First-principles data

r2SCAN+rVV10 gives Au1 S2 Sc1 (#194) a net magnetic moment μ of 0.0 Bohr magnetons per atom. r²SCAN predicts that B1 Co6 Si2 (#189) has a largest atom-resolved magnetic moment of 1.47 μ_B, a spontaneous magnetization of 0.00 T, a modulus of the electron spin polarization P(EF) of 0.00 % and an E(lowest non-FM order) − E(FM) of -7 meV per magnetic atom.